DFT results

Q: What does HISS give for In_Hf-V_O in baddeleyite-type hafnium oxide (on the O site with 3 Hf neighbours at a mean 2.08 Å, net spin 1 μB at charge 0 and 0 μB at charge -1) (remark: one charge is never the lowest (negative U); one vibration describes it poorly; such barriers missed their lab check, and real ones can be far lower)?
A: The classical electron-capture energy barrier from the crossing of the configuration-coordinate curves, initial charge 0 is 0.32 eV and the non-radiative electron-capture barrier by Marcus theory, starting from charge state 0 is 0.16 eV.